Relaxed structures from a DFT study of AlH2(Me-amd) adsorbed on Al/Cu-terminated θ-CuAl2(101)

They can include metastable forms and reference structures, such as a clean host or a free molecule. Learned potentials proposed many of the starting structures, and made any amorphous part.

A slab (Al49C4Cu24H11N2), relaxed in rev-vdW-DF2 with the first 30 atoms held:
90
Lattice="12.0884 0 0 -3.0221 11.6434 0 0 0 25" pbc="T T F"
Al 3.979 2.763 6
Al 10.023 2.763 6
Al 0.957 6.644 6
Al 7.001 6.644 6
Al -2.065 10.525 6
Al 3.979 10.525 6
Cu 0 1.254 6.348
Cu 6.044 1.254 6.348
Cu 3.022 5.135 6.348
Cu 9.066 5.135 6.348
Cu 0 9.016 6.348
Cu 6.044 9.016 6.348
Al 0.957 3.626 6.696
Al 7.001 3.626 6.696
Al 3.979 7.507 6.696
Al 10.023 7.507 6.696
Al 0.957 11.388 6.696
Al 7.001 11.388 6.696
Al 2.065 1.235 7.896
Al 8.11 1.235 7.896
Al -0.957 5.116 7.896
Al 5.088 5.116 7.896
Al 2.065 8.997 7.896
Al 8.11 8.997 7.896
Cu 3.022 3.607 8.244
Cu 9.066 3.607 8.244
Cu 0 7.488 8.244
Cu 6.044 7.488 8.244
Cu 3.022 11.369 8.244
Cu 9.066 11.369 8.244
Al 5.049 2.078 8.602
Al 11.113 2.063 8.604
Al 2.053 5.968 8.595
Al 8.091 5.968 8.583
Al 5.073 9.839 8.594
Al -0.968 9.853 8.591
Al 0.938 3.571 9.743
Al 3.991 7.461 9.745
Al 10.025 7.455 9.742
Al 7.016 3.57 9.752
Al 0.966 11.345 9.81
Al 7.006 11.326 9.774
Cu 9.042 2.045 10.143
Cu -0.015 5.947 10.116
Cu 6.045 5.927 10.129
Cu 3.022 9.808 10.146
Cu 3.002 2.076 10.219
Cu 9.041 9.825 10.169
Al 1.012 0.522 10.45
Al 7.045 0.462 10.512
Al 4.019 4.436 10.485
Al 10.01 4.423 10.488
Al 1.02 8.252 10.464
Al 6.997 8.279 10.516
Al -0.959 9.692 11.544
Al 5.1 2.007 11.592
Al 11.098 2.093 11.594
Al 8.065 5.898 11.671
Al 2.014 5.957 11.655
Al 5.078 9.766 11.694
Cu 9.112 0.431 12.037
Cu 6.095 4.328 12.029
Cu 0.007 4.36 11.979
Cu 9.081 8.187 12.013
Cu 3.035 0.43 12.11
Cu 3.073 8.191 12.051
Al 2.206 3.274 12.348
Al -1.353 6.42 12.339
Al 4.86 6.556 12.316
Al 1.697 10.244 12.342
Al 7.736 2.526 12.352
Al 7.828 10.368 12.39
Al 0.843 0.809 13.218
H 2.548 0.527 13.638
H 9.064 11.065 13.628
H 4.461 3.814 14.144
N 2.448 3.241 14.284
N 0.561 1.967 14.712
C 3.623 3.916 14.85
H 10.783 1.042 14.972
H 3.458 4.997 15.001
C 1.452 2.886 15.107
C 11.401 1.805 15.466
H 10.815 2.738 15.487
H 3.935 3.457 15.8
H 11.586 1.476 16.501
C 1.278 3.538 16.451
H 0.3 4.044 16.474
H 2.048 4.286 16.654
H 1.277 2.795 17.262

A slab (Al49C4Cu24H11N2), relaxed in rev-vdW-DF2 with the first 30 atoms held:
90
Lattice="12.0884 0 0 -3.0221 11.6434 0 0 0 25" pbc="T T F"
Al 3.979 2.763 6
Al 10.023 2.763 6
Al 0.957 6.644 6
Al 7.001 6.644 6
Al -2.065 10.525 6
Al 3.979 10.525 6
Cu 0 1.254 6.348
Cu 6.044 1.254 6.348
Cu 3.022 5.135 6.348
Cu 9.066 5.135 6.348
Cu 0 9.016 6.348
Cu 6.044 9.016 6.348
Al 0.957 3.626 6.696
Al 7.001 3.626 6.696
Al 3.979 7.507 6.696
Al 10.023 7.507 6.696
Al 0.957 11.388 6.696
Al 7.001 11.388 6.696
Al 2.065 1.235 7.896
Al 8.11 1.235 7.896
Al -0.957 5.116 7.896
Al 5.088 5.116 7.896
Al 2.065 8.997 7.896
Al 8.11 8.997 7.896
Cu 3.022 3.607 8.244
Cu 9.066 3.607 8.244
Cu 0 7.488 8.244
Cu 6.044 7.488 8.244
Cu 3.022 11.369 8.244
Cu 9.066 11.369 8.244
Al 5.065 2.078 8.586
Al 11.117 2.087 8.583
Al 2.073 5.965 8.607
Al 8.055 5.957 8.592
Al -0.975 9.846 8.588
Al 5.067 9.854 8.582
Al 7.012 3.563 9.728
Al 10.013 7.454 9.741
Al 7.018 11.348 9.731
Al 0.974 3.561 9.762
Al 3.998 7.473 9.781
Al 0.971 11.322 9.761
Cu 3.004 2.028 10.14
Cu 9.056 2.04 10.145
Cu -0.007 5.924 10.122
Cu 2.998 9.805 10.14
Cu 9.061 9.793 10.141
Cu 6 5.972 10.26
Al 6.985 8.306 10.446
Al 0.96 0.482 10.51
Al 7.028 0.486 10.477
Al 3.983 4.383 10.517
Al 10.066 4.352 10.526
Al 0.981 8.26 10.5
Al 5.043 1.942 11.612
Al 11.093 1.994 11.644
Al 2.076 5.92 11.612
Al 8.121 5.872 11.551
Al 5.024 9.779 11.638
Al -1.004 9.738 11.658
Cu 3.04 0.403 12.036
Cu 9.107 0.411 12.031
Cu 6.083 4.227 11.972
Cu 0.056 4.328 12.036
Cu 3.06 8.184 12.037
Cu 9.058 8.181 12.075
Al 7.708 2.449 12.327
Al 1.642 2.48 12.329
Al -1.231 6.509 12.287
Al 7.722 10.279 12.274
Al 1.671 10.262 12.363
Al 4.991 6.748 12.572
H 5.98 7.892 13.448
Al 7.573 7.73 13.981
N 5.162 5.463 14.055
H 3.805 3.796 14.198
H 3.067 5.41 14.154
C 3.921 4.839 14.543
N 7.413 5.877 14.564
C 6.306 5.144 14.71
H 9.019 4.484 14.797
H 9.422 6.186 15.088
C 8.641 5.426 15.232
H 5.526 3.24 15.392
H 7.823 8.477 15.379
H 7.28 3.422 15.561
C 6.322 3.952 15.631
H 3.862 4.864 15.641
H 8.501 5.296 16.316
H 6.197 4.277 16.678

A slab (Al49C4Cu24H11N2), relaxed in rev-vdW-DF2 with the first 30 atoms held:
90
Lattice="12.0884 0 0 -3.0221 11.6434 0 0 0 25" pbc="T T F"
Al 3.979 2.763 6
Al 10.023 2.763 6
Al 0.957 6.644 6
Al 7.001 6.644 6
Al -2.065 10.525 6
Al 3.979 10.525 6
Cu 0 1.254 6.348
Cu 6.044 1.254 6.348
Cu 3.022 5.135 6.348
Cu 9.066 5.135 6.348
Cu 0 9.016 6.348
Cu 6.044 9.016 6.348
Al 0.957 3.626 6.696
Al 7.001 3.626 6.696
Al 3.979 7.507 6.696
Al 10.023 7.507 6.696
Al 0.957 11.388 6.696
Al 7.001 11.388 6.696
Al 2.065 1.235 7.896
Al 8.11 1.235 7.896
Al -0.957 5.116 7.896
Al 5.088 5.116 7.896
Al 2.065 8.997 7.896
Al 8.11 8.997 7.896
Cu 3.022 3.607 8.244
Cu 9.066 3.607 8.244
Cu 0 7.488 8.244
Cu 6.044 7.488 8.244
Cu 3.022 11.369 8.244
Cu 9.066 11.369 8.244
Al 11.082 2.047 8.565
Al 5.06 2.085 8.588
Al 2.045 5.975 8.579
Al 8.102 5.959 8.61
Al 5.072 9.846 8.586
Al -0.968 9.855 8.587
Al 0.928 3.561 9.656
Al 3.995 7.448 9.747
Al 10.025 7.489 9.727
Al 0.984 11.319 9.733
Al 7.009 3.564 9.754
Al 7.018 11.319 9.767
Cu 9.043 2.035 10.147
Cu 6.043 5.923 10.143
Cu -0.043 5.959 10.143
Cu 3.017 9.79 10.148
Cu 9.057 9.807 10.138
Cu 2.993 2.071 10.203
Al 7.041 0.457 10.508
Al 4.017 4.387 10.49
Al 9.998 4.379 10.488
Al 0.946 8.276 10.513
Al 7.027 8.253 10.505
Al 0.961 0.508 10.555
Al 5.097 1.995 11.582
Al 11.106 1.985 11.62
Al 2.024 5.881 11.561
Al 8.065 5.89 11.695
Al 5.057 9.739 11.657
Al -1.019 9.754 11.681
Cu 0.011 4.246 11.849
Cu 3.063 0.409 11.965
Cu 9.103 0.42 12.046
Cu 6.077 4.309 12.043
Cu 3.038 8.167 12.031
Cu 9.1 8.184 12.023
Al 7.731 2.528 12.338
Al -1.34 6.402 12.348
Al 4.736 6.432 12.316
Al 1.658 10.253 12.336
Al 7.733 10.275 12.35
Al 1.971 2.96 12.4
H -0.855 6.219 14.064
Al -0.032 4.646 14.174
N 2.545 3.148 14.26
H 2.92 1.087 14.396
H 4.39 2.065 14.573
C 3.313 2.026 14.819
N 1.686 5.228 14.831
C 2.669 4.334 14.908
H 2.659 7.124 14.957
H -0.804 3.85 15.32
H 0.922 7.119 15.306
H 4.735 3.991 15.443
C 1.85 6.551 15.442
H 4.193 5.674 15.611
C 3.892 4.626 15.733
H 3.197 1.975 15.913
H 2.054 6.476 16.522
H 3.681 4.466 16.805

A slab (Al49C4Cu24H11N2), relaxed in rev-vdW-DF2 with the first 30 atoms held:
90
Lattice="12.0884 0 0 -3.0221 11.6434 0 0 0 25" pbc="T T F"
Al 3.979 2.763 6
Al 10.023 2.763 6
Al 0.957 6.644 6
Al 7.001 6.644 6
Al -2.065 10.525 6
Al 3.979 10.525 6
Cu 0 1.254 6.348
Cu 6.044 1.254 6.348
Cu 3.022 5.135 6.348
Cu 9.066 5.135 6.348
Cu 0 9.016 6.348
Cu 6.044 9.016 6.348
Al 0.957 3.626 6.696
Al 7.001 3.626 6.696
Al 3.979 7.507 6.696
Al 10.023 7.507 6.696
Al 0.957 11.388 6.696
Al 7.001 11.388 6.696
Al 2.065 1.235 7.896
Al 8.11 1.235 7.896
Al -0.957 5.116 7.896
Al 5.088 5.116 7.896
Al 2.065 8.997 7.896
Al 8.11 8.997 7.896
Cu 3.022 3.607 8.244
Cu 9.066 3.607 8.244
Cu 0 7.488 8.244
Cu 6.044 7.488 8.244
Cu 3.022 11.369 8.244
Cu 9.066 11.369 8.244
Al 5.067 2.094 8.579
Al 11.124 2.078 8.61
Al 2.054 5.973 8.587
Al 8.094 5.965 8.586
Al -1.006 9.81 8.565
Al 5.059 9.847 8.588
Al 0.96 3.608 9.727
Al 7.018 3.567 9.747
Al 4.005 7.438 9.733
Al 0.928 11.324 9.657
Al 10.04 7.438 9.767
Al 7.009 11.327 9.754
Cu 9.064 2.042 10.144
Cu 2.978 2.078 10.143
Cu -0.009 5.926 10.138
Cu 6.039 5.909 10.148
Cu 9.043 9.797 10.147
Cu 2.993 9.833 10.203
Al 0.932 0.499 10.487
Al 7.039 0.506 10.49
Al 3.968 4.395 10.512
Al 10.049 4.371 10.505
Al 7.041 8.219 10.508
Al 0.961 8.27 10.555
Al 5.046 2 11.561
Al -0.982 9.748 11.62
Al 5.098 9.757 11.581
Al 11.087 2.009 11.695
Al 2.003 5.873 11.681
Al 8.079 5.859 11.657
Cu 3.033 0.365 11.849
Cu 9.099 0.428 12.043
Cu 0.034 4.302 12.023
Cu 6.06 4.287 12.032
Cu 3.063 8.172 11.965
Cu 9.104 8.182 12.046
Al 7.758 2.551 12.318
Al -1.333 6.393 12.35
Al 4.68 6.372 12.336
Al 7.731 10.291 12.338
Al 1.681 2.519 12.351
Al 1.971 10.723 12.401
H 2.159 2.333 14.067
Al 2.985 0.761 14.176
N 2.548 10.914 14.26
H 2.938 8.855 14.391
H 4.4 9.844 14.575
N 4.7 1.346 14.832
C 3.324 9.796 14.818
C 5.687 0.457 14.909
H 5.662 3.248 14.956
H 3.925 3.232 15.31
H -0.809 11.604 15.319
H 7.757 0.131 15.44
C 4.858 2.67 15.443
H 7.194 1.803 15.641
C 6.905 0.75 15.741
H 3.204 9.74 15.911
H 5.065 2.596 16.522
H 6.696 0.565 16.809

A slab (Al49C4Cu24H11N2), relaxed in rev-vdW-DF2 with the first 30 atoms held:
90
Lattice="12.0884 0 0 -3.0221 11.6434 0 0 0 25" pbc="T T F"
Al 3.979 2.763 6
Al 10.023 2.763 6
Al 0.957 6.644 6
Al 7.001 6.644 6
Al -2.065 10.525 6
Al 3.979 10.525 6
Cu 0 1.254 6.348
Cu 6.044 1.254 6.348
Cu 3.022 5.135 6.348
Cu 9.066 5.135 6.348
Cu 0 9.016 6.348
Cu 6.044 9.016 6.348
Al 0.957 3.626 6.696
Al 7.001 3.626 6.696
Al 3.979 7.507 6.696
Al 10.023 7.507 6.696
Al 0.957 11.388 6.696
Al 7.001 11.388 6.696
Al 2.065 1.235 7.896
Al 8.11 1.235 7.896
Al -0.957 5.116 7.896
Al 5.088 5.116 7.896
Al 2.065 8.997 7.896
Al 8.11 8.997 7.896
Cu 3.022 3.607 8.244
Cu 9.066 3.607 8.244
Cu 0 7.488 8.244
Cu 6.044 7.488 8.244
Cu 3.022 11.369 8.244
Cu 9.066 11.369 8.244
Al 5.054 2.08 8.591
Al 11.122 2.086 8.604
Al 2.044 5.959 8.588
Al 8.09 5.964 8.576
Al -0.988 9.835 8.585
Al 5.085 9.844 8.611
Al 7.003 3.57 9.746
Al 3.985 7.449 9.739
Al 10.03 7.443 9.736
Al 0.956 11.334 9.728
Al 0.971 3.568 9.784
Al 7.029 11.354 9.754
Cu 9.047 2.059 10.137
Cu -0.016 5.926 10.136
Cu 6.033 5.918 10.13
Cu 3.012 9.804 10.133
Cu 2.98 2.071 10.18
Cu 9.098 9.821 10.227
Al 0.966 0.497 10.524
Al 7.002 0.506 10.496
Al 3.981 4.397 10.512
Al 10.062 4.367 10.493
Al 0.951 8.27 10.538
Al 6.977 8.268 10.503
Al 5.049 2.013 11.628
Al 8.053 5.82 11.646
Al 2.033 5.908 11.612
Al 11.108 2.023 11.678
Al 5.061 9.795 11.683
Al -0.986 9.6 11.841
Cu 3.063 0.435 11.975
Cu 9.057 0.46 12.005
Cu 0.065 4.306 12.026
Cu 6.046 4.309 12.034
Cu 9.001 8.106 11.986
Cu 3.062 8.21 12.03
Al 7.72 2.55 12.343
Al -1.357 6.387 12.326
Al 4.755 6.475 12.301
Al 1.748 10.356 12.298
Al 7.769 10.403 12.309
Al 1.746 2.557 12.58
H -1.372 9.879 13.62
H 8.735 11.157 13.589
Al -1.703 11.578 13.551
H 3.136 4.582 13.852
N 2.26 2.786 14.478
C 2.93 4.05 14.791
N 1.486 0.727 15.262
H 3.9 3.893 15.29
H 2.307 4.716 15.412
C 1.999 1.951 15.488
H -2.445 10.624 15.972
C -1.975 11.529 16.382
C 2.297 2.401 16.894
H 0.295 0.388 17.01
H 3.378 2.573 17.008
H -1.135 11.201 17.016
H 1.799 3.359 17.103
H 1.986 1.674 17.646
